Simulation summary

1. rhombohedral LiMgAl3Si9O24 [R3]: r2SCAN net magnetic moment μ 0.00 μ_B/atom
2. monoclinic ordered Cs0.5Na0.5Sn0.25Si2.75As2.5P0.5 [Pm]: HSE06 calculated band gap 1.98 eV
3. IrPd11Au4Sn12Sb4 [Cm]: r2SCAN rigidity modulus 29 GPa, E 81 GPa
4. orthorhombic Sc4TaN5(010) surface [Immm]: r2SCAN+rVV10 electron work function 2.21 eV